According to LDA, wurtzite ZnO alloyed with Na and B at 25% and 25% of the cation sites, respectively (fully relaxed, single Zn24Na12B12O48 SQS, single domain) (remark: not checked against measurements) has a piezoelectric constant e33 of 0.96 C/m², a piezoelectric constant e31 of -0.30 C/m², a piezoelectric constant e15 of -0.38 C/m² and a piezoelectric constant e31,f of a clamped film of -0.85 C/m².
At the r²SCAN+rVV10 level, wurtzite GaN alloyed with Ca and Ge at 4.17% and 4.17% of the cation sites, respectively (fully relaxed, single Ga44Ca2Ge2N48 SQS, single domain) (remark: not checked against measurements) shows a piezoelectric constant e33 of 0.82 C/m², a piezoelectric constant e31 of -0.43 C/m², a piezoelectric constant e15 of -0.33 C/m² and a piezoelectric constant e31,f of a clamped film of -0.66 C/m².
At the r²SCAN+rVV10 level, wurtzite GaN with Be on 25% of the cation sites and Ge on 25% of the cation sites (stress-free, one quasi-random Ga24Be12Ge12N48 cell, single domain) (remark: not checked against measurements) shows a piezoelectric constant e33 of 0.53 C/m², a piezoelectric constant e31 of -0.26 C/m², a piezoelectric constant e15 of -0.18 C/m² and a piezoelectric constant e31,f of a clamped film of -0.38 C/m².
According to HSE06, Al/H co-substituted polar orthorhombic ZrO2, Al at 6.25% of the cation sublattice and H at 3.12% of the anion sublattice (mechanically free, single Zr30Al2O62H2 SQS, monodomain, long axis as 1, polarization as 3, sign of P taken from the fluorite reference) (remark: not checked against measurements) has a piezoelectric constant e33 of -1.70 C/m², a piezoelectric constant e31 of -1.90 C/m², a piezoelectric constant e32 of -1.72 C/m², a piezoelectric constant e15 of -0.31 C/m² and a piezoelectric constant e24 of 0.68 C/m².
At the r2SCAN level, wurtzite ZnO doped with Sc (8.33% of cation sites), charge-compensated by cation vacancies (4.17% of cation sites) (fully relaxed, single Zn42Sc4O48 SQS, single domain) (remark: not checked against measurements; functionals disagree widely) shows a piezoelectric constant e33 of 2.07 C/m².
According to LDA, wurtzite GaN alloyed with Be and Si at 4.17% and 4.17% of the cation sites, respectively (fully relaxed, single Ga44Be2Si2N48 SQS, single domain) (remark: not checked against measurements) has a piezoelectric constant e33 of 0.78 C/m², a piezoelectric constant e31 of -0.45 C/m², a piezoelectric constant e15 of -0.30 C/m² and a piezoelectric constant e31,f of a clamped film of -0.64 C/m².
According to r2SCAN, polar orthorhombic (Pca21) ZrO2 with Sr on 6.25% of the cation sites and Nb on 12.5% of the cation sites (stress-free, one quasi-random Zr26Nb4Sr2O64 cell, single domain, axis 1 the long one and 3 along the polarization as counted from fluorite) (remark: not checked against measurements) has a piezoelectric constant e33 of -1.48 C/m², a piezoelectric constant e31 of -2.98 C/m², a piezoelectric constant e32 of -2.59 C/m², a piezoelectric constant e15 of -0.26 C/m² and a piezoelectric constant e24 of 1.05 C/m².
According to LDA, polar orthorhombic (Pca21) ZrO2 with Na on 6.25% of the cation sites and compensating vacancies on 4.69% of the O sites (mechanically free, single Zr30Na2O61 SQS, monodomain, long axis as 1, polarization as 3, sign of P taken from the fluorite reference) (remark: not checked against measurements) has a piezoelectric constant e33 of -0.82 C/m², a piezoelectric constant e31 of 0.04 C/m², a piezoelectric constant e32 of -1.45 C/m², a piezoelectric constant e15 of 0.19 C/m² and a piezoelectric constant e24 of 0.70 C/m².
According to LDA, polar orthorhombic (Pca21) Hf0.5Zr0.5O2 with Ba on 6.25% of the cation sites and compensating vacancies on 3.12% of the O sites ((111) film at 0% biaxial strain, one quasi-random Hf15Zr15Ba2O62 cell, single domain, axis 1 the long one and 3 along the polarization as counted from fluorite) (remark: not checked against measurements) has a piezoelectric constant e33 of -1.80 C/m², a piezoelectric constant e31 of -1.17 C/m², a piezoelectric constant e32 of -1.92 C/m², a piezoelectric constant e15 of -0.19 C/m² and a piezoelectric constant e24 of 0.54 C/m².
At the PBEsol level, ZrO2 (polar orthorhombic, No. 29) doped with La and V on 3.12% and 3.12% of the cation sites respectively (mechanically free, single Zr30LaVO64 SQS, monodomain, long axis as 1, polarization as 3, sign of P taken from the fluorite reference) (remark: not checked against measurements) shows a piezoelectric constant e33 of -1.87 C/m², a piezoelectric constant e31 of -2.33 C/m², a piezoelectric constant e32 of -2.01 C/m², a piezoelectric constant e15 of -0.41 C/m² and a piezoelectric constant e24 of 0.82 C/m².
According to r²SCAN+rVV10, wurtzite ZnO with 8.33% Be on the cation sublattice ((0001) thin film under +3% biaxial strain, one quasirandom Zn44Be4O48 supercell, monodomain state) (remark: not checked against measurements) has a piezoelectric constant e33 of 1.81 C/m², a piezoelectric constant e31 of -0.42 C/m², a piezoelectric constant e15 of -0.38 C/m² and a piezoelectric constant e31,f of a clamped film of -1.55 C/m².
According to r2SCAN, Hf0.5Zr0.5O2 (polar orthorhombic, No. 29) doped with Ca and Ta on 6.25% and 12.5% of the cation sites respectively (mechanically free, single Hf13Zr13Ta4Ca2O64 SQS, monodomain, long axis as 1, polarization as 3, sign of P taken from the fluorite reference) (remark: not checked against measurements) has a piezoelectric constant e33 of -1.57 C/m², a piezoelectric constant e31 of -2.20 C/m², a piezoelectric constant e32 of -1.72 C/m², a piezoelectric constant e15 of -0.26 C/m² and a piezoelectric constant e24 of 0.78 C/m².
At the PBEsol level, HfO2 (polar orthorhombic, No. 29) doped with Y and W on 12.5% and 6.25% of the cation sites respectively (mechanically free, single Hf26Y4W2O64 SQS, monodomain, long axis as 1, polarization as 3, sign of P taken from the fluorite reference) (remark: not checked against measurements) shows a piezoelectric constant e33 of -1.56 C/m², a piezoelectric constant e31 of -2.00 C/m², a piezoelectric constant e32 of -1.55 C/m², a piezoelectric constant e15 of -0.29 C/m² and a piezoelectric constant e24 of 0.62 C/m².
At the PBEsol level, HfO2 (polar orthorhombic, No. 29) doped with Sr and Mo on 3.12% and 3.12% of the cation sites respectively (mechanically free, single Hf30SrMoO64 SQS, monodomain, long axis as 1, polarization as 3, sign of P taken from the fluorite reference) (remark: not checked against measurements) shows a piezoelectric constant e33 of -1.46 C/m², a piezoelectric constant e31 of -2.14 C/m², a piezoelectric constant e32 of -1.56 C/m², a piezoelectric constant e15 of -0.28 C/m² and a piezoelectric constant e24 of 0.74 C/m².
At the LDA level, polar o-Hf0.75Zr0.25O2 with 3.12% of the cations replaced by Ge (mechanically free, single Hf23Zr8GeO64 SQS, monodomain, long axis as 1, polarization as 3, sign of P taken from the fluorite reference) (remark: not checked against measurements) shows a piezoelectric constant e33 of -1.61 C/m², a piezoelectric constant e31 of -1.53 C/m², a piezoelectric constant e32 of -1.53 C/m², a piezoelectric constant e15 of -0.23 C/m² and a piezoelectric constant e24 of 0.76 C/m².
According to PBEsol, ZrO2 (polar orthorhombic, No. 29) doped with Y and W on 6.25% and 3.12% of the cation sites respectively (mechanically free, single Zr29Y2WO64 SQS, monodomain, long axis as 1, polarization as 3, sign of P taken from the fluorite reference) (remark: not checked against measurements) has a piezoelectric constant e33 of -1.62 C/m², a piezoelectric constant e31 of -1.75 C/m², a piezoelectric constant e32 of -1.81 C/m², a piezoelectric constant e15 of -0.26 C/m² and a piezoelectric constant e24 of 0.78 C/m².